First-principles data

- wet-etch step in which aqueous NH₂OH, reacting through its O, breaks the W-O bond of WO₂(OH)-OWO₂OH (cluster model for WO₃), 3 extra explicit H2O, [etchant] = 1 M, incoming ligand coordinates to the metal first: ωB97M-V/C-PCM//B3LYP-D4 (remark: this method missed its lab check; the change with temperature is unreliable; the metal has fewer neighbors than in many solids, so may react far more easily than its film; the metal may hold too few waters; ωB97M-V's barriers on metals are below measured ones; forms with a further bridge, which can be much lower, were left out) base-10 logarithm of the per-bond Eyring rate in s⁻¹ at 80 °C and an etchant concentration of 1 mol L⁻¹ 6.0
- aqueous cleavage of the Si-O bond of Si(OH)3-OSO2OH (a cluster model of SiO2 in sulfuric acid) by H3PO4 with H3O⁺, 3 additional explicit water molecules, 1 M preassociated etchant, associative pathway: PBE0-D3(BJ)/SMD//B3LYP-D4 (remark: this method missed its lab check; the change with temperature is unreliable) log10 k (Eyring, per bond, k in s⁻¹, 80 °C, 1 M preassociated etchant) 5.7, log10 k (Eyring, per bond, k in s⁻¹, 160 °C, 1 M preassociated etchant) 6.1